Simulation summary

At the PBE0 level, Ca$_7$BiZr$_8$(BO$_3$)$_{16}$ (P$\bar{1}$) (remark: the magnetic order is undecided) shows a magnetic moment of 0.01 μB per atom.
At the r²SCAN+rVV10 level, Tl2O3 (Ia-3) shows a surface energy of the lowest termination of (001) of 0.997 J/m².
According to r2SCAN, Y$_4$AgSe$_3$ (Cmmm) has a magnetic moment of 0.00 μB per atom.
According to r2SCAN, a (11$\bar{2}$0) slab of MnFeGe (P$\bar{3}$m1) has a surface energy of 1.39 J/m².
According to r2SCAN, a (131) slab of Sc$_5$O$_6$ (C2/m) has a surface energy of 1.15 J/m².
At the r2SCAN level, TaIrSi (Pnma) shows a density of 15.15 g/cm³, an energy above competing phases of -172 meV/atom, a cohesive energy of 7.43 eV/atom and a states at Fermi level of 0.17 per eV per atom.
At the r2SCAN level, CaMg$_2$Au (Cmcm) shows a volume of 23.9 Å³ per atom.
At the r²SCAN+rVV10 level, LiSr2Rh (R3m) shows a volume of 31.1 Å³ per atom.
At the r2SCAN level, a (10$\bar{1}$) slab of Sc$_4$GaTe$_3$ (P2/c) shows a work function of 3.66 eV.
At the TDDFT on the F centre (PBE0, in an embedded cluster) level, Na3Mg2F7 (I4/mmm) shows a mean energy of the F centre's absorption band by TDDFT of 3.43 eV, a photon energy of the lowest part of the F centre's band by TDDFT of 3.20 eV and a splitting of the F centre's band by TDDFT of 0.69 eV.
According to r2SCAN, Sc$_3$Mg$_2$Os (Cmmm) has a formation energy of -0.28 eV per atom.
When Na2Ti2O5 (orthorhombic) is measured, the density is 3.42 g/cm³. According to r2SCAN, sodium dititanate (C2/m) has a density of 3.03 g/cm³, an energy above competing phases of 56 meV/atom and a cohesive energy of 5.72 eV/atom.